Calculated properties

Compound & Space group & Case & Theory & Remark & Formation enthalpy [eV] \\
\hline
YNb2Al4 & I4/mmm, No. 139 & neutral yttrium-on-aluminum antisite, supercell size: 28 atoms, reference: pure elements & optB88-vdW & doubtful: it includes the strain energy of another functional's geometry & 2.3 \\
Zn8SSe7 & R3m & neutral Se vacancy (site 5 of 7), 48-atom cell, from the pure elements & vdW-DF-cx & doubtful: it includes the strain energy of another functional's geometry & 3.4 \\
orthorhombic TiNiSi & Pnma & neutral Si-on-Ni antisite, 24-atom cell, from the pure elements & DFT-HSE06 & doubtful: it includes the strain energy of another functional's geometry & 1.4 \\
SrMg6In6 & C2/m, No. 12 & neutral native indium interstitial, supercell size: 26 atoms, reference: pure elements & DFT-PBEsol & doubtful & 0.8 \\
Y8Ge3TeSe4 & R-3m & neutral Y interstitial, 32-atom cell, from the pure elements & DFT-PBEsol & - & 4.2 \\
Sc2AsSe & P4/mmm & neutral As-on-Se antisite, 32-atom cell, from the pure elements & DFT (LDA) & doubtful: it includes the strain energy of another functional's geometry & 0.5 \\
Re3SnS4Te4 & R3m, No. 160 & neutral tin-on-tellurium antisite (next to 2 Re and 1 Sn), supercell size: 24 atoms, reference: pure elements & PET-OMat-S (machine-learned potential) & - & 0.8 \\
TaW5Mo2 & Pbam & neutral W vacancy (site 3 of 3), 32-atom cell, from the pure elements & DFT-HSE06 & doubtful: it includes the strain energy of another functional's geometry & 4.3 \\
La2YIn3Te6 & C2/m, No. 12 & neutral missing indium atom (site 1 of 2), supercell size: 36 atoms, reference: pure elements & DFT-HSE06 & doubtful: it includes the strain energy of another functional's geometry & 0.6 \\
Ca2AgZn4Ge3 & P-4m2, No. 115 & neutral missing calcium atom, supercell size: 30 atoms, reference: pure elements & DFT-r2SCAN & doubtful: it includes the strain energy of another functional's geometry & 2.9 \\
Ga2Al2BAs5 & R3m & neutral B-on-Ga antisite (site 1 of 2), 40-atom cell, from the pure elements & DFT-PBEsol & - & 1.3 \\
1T-chromium ditelluride & - & neutral missing tellurium atom, Cr-rich limit, 27-atom supercell & rev-vdW-DF2 & - & 1.7 \\
Sr2Ag3In6 & P31m, No. 157 & neutral missing indium atom (10-fold site), supercell size: 33 atoms, reference: pure elements & MACE-MPA-0 (machine-learned potential) & - & 0.8 \\
LiBaOH & P4/nmm, No. 129 & neutral missing hydrogen atom, supercell size: 32 atoms, reference: pure elements & DFT-r2SCAN & - & 1.3 \\
Nb10Si6C & P-31m, No. 162 & neutral missing niobium atom (site 3 of 3), supercell size: 34 atoms, reference: pure elements & r2SCAN+D3(BJ) & - & 4.1 \\
Ga6P2AsSb3 & P1, No. 1 & neutral missing phosphorus atom (site 2 of 2), supercell size: 24 atoms, reference: pure elements & PET-MAD-S 1.6+D3(BJ) (machine-learned potential) & - & 3.3 \\
MnAu7 & I4/mmm, No. 139 & neutral manganese-on-gold antisite (site 2 of 3), Au-rich limit, 32-atom supercell & BLYP & doubtful: it includes the strain energy of another functional's geometry & -1.7 \\
CaSn2Bi2 & Cmcm & neutral Bi interstitial, 30-atom cell, from the pure elements & MS-B86bl & doubtful: it includes the strain energy of another functional's geometry & 1.0 \\
Hf5Ge4 & P63/mcm, No. 193 & neutral missing germanium atom (8-fold site), Ge-rich limit, 36-atom supercell & DFT-r2SCAN & - & 1.0 \\
Zr2MnIr2NiAl2 & P-4m2 & neutral Ir vacancy (site 2 of 2), 32-atom cell, from the pure elements & DFT-r2SCAN & doubtful: the cells may be in different spin or electronic states, so their differences needn't come from the stated change & 1.3 \\
Y3NiAl3 & P-1, No. 2 & neutral native nickel interstitial, supercell size: 28 atoms, reference: pure elements & DFT-HSE06 & doubtful: it includes the strain energy of another functional's geometry & 0.1 \\
LaAlGeO5 & C2/c, No. 15 & neutral missing germanium atom, supercell size: 48 atoms, reference: pure elements & r2SCAN+rVV10 & doubtful: it includes the strain energy of another functional's geometry & 7.6 \\
CaOCl & - & neutral missing chlorine atom in a sheet, supercell size: 24 atoms, reference: pure elements & DFT-HSE06 & - & 2.7 \\
calcium stannate (CaSnO3) & P21/c, No. 14 & neutral native tin interstitial, supercell size: 40 atoms, reference: pure elements & DFT-PBEsol & - & 5.2 \\
Pt2PdNi9 & P4/mmm, No. 123 & neutral missing palladium atom, supercell size: 48 atoms, reference: pure elements & PET-OMat-S (machine-learned potential) & - & 1.7 \\
Cd2SSe & R3m, No. 160 & neutral oxygen interstitial, supercell size: 48 atoms, reference: pure elements & DFT-r2SCAN & - & 0.0 \\
TaNb3C2N2 & P-6m2 & neutral Nb vacancy (next to 3 C and 3 N), 32-atom cell, from the pure elements & mBEEF & doubtful: it includes the strain energy of another functional's geometry & 3.2 \\
BaRuRhP2 & I-4m2, No. 119 & neutral missing ruthenium atom, supercell size: 25 atoms, reference: pure elements & DFT-PBEsol & - & 2.1 \\
Sr4Au5Ge3 & Cm, No. 8 & neutral missing gold atom (site 1 of 5), supercell size: 36 atoms, reference: pure elements & DFT (LDA) & doubtful: it includes the strain energy of another functional's geometry & 1.4 \\
Co4PtNi3 & Pmma, No. 51 & neutral missing cobalt atom (site 2 of 2), supercell size: 32 atoms, reference: pure elements & DFT-r2SCAN & - & 1.5 \\
YZnAsO & R-3m, No. 166 & neutral missing yttrium atom, supercell size: 32 atoms, reference: pure elements & MACE-MPA-0 (machine-learned potential) & - & 5.4 \\
BiSb5Se6Te3 & P1 & neutral Sb-on-Te antisite (next to 2 Bi and 4 Sb), 30-atom cell, from the pure elements & HSE06+D3(BJ) & doubtful: it includes the strain energy of another functional's geometry & 1.2 \\